compound & case & theory & remark & result \\
\hline
N-site-doped GaN (P63mc, [Si]/([Si]+[N]) = 6.25%, N_Si = 2.7×10²¹ cm⁻³) & periodic array of neutral dopants, at the undoped r2SCAN lattice, no spin-orbit coupling & TASK on r2SCAN geometries & not checked against measurements; the valence band edge is ill-defined & calculated mean energy of the second-lowest minority-spin impurity band in the gap (above the valence band edge) 1.00 eV; calculated bottom of the second-lowest minority-spin impurity band in the gap (above the valence band edge) 0.74 eV; calculated top of the second-lowest minority-spin impurity band in the gap (above the valence band edge) 2.21 eV; filling of the second-lowest minority-spin impurity band in the gap 83 %; share on Si of the second-lowest minority-spin impurity band in the gap 24 %; share on Si's neighbors of the second-lowest minority-spin impurity band in the gap 30 % \\
GaN (P63mc) with Ge on 6.25% of the N sites (2.7×10²¹ cm⁻³) & periodic array of neutral dopants, at the undoped r2SCAN lattice, no spin-orbit coupling & LAK on r2SCAN geometries & not checked against measurements; the valence band edge is ill-defined & calculated mean energy of the second-lowest minority-spin impurity band in the gap (above the valence band edge) 1.09 eV; calculated bottom of the second-lowest minority-spin impurity band in the gap (above the valence band edge) 0.80 eV; calculated top of the second-lowest minority-spin impurity band in the gap (above the valence band edge) 2.34 eV; filling of the second-lowest minority-spin impurity band in the gap 83 %; share on Ge of the second-lowest minority-spin impurity band in the gap 31 %; share on Ge's neighbors of the second-lowest minority-spin impurity band in the gap 27 % \\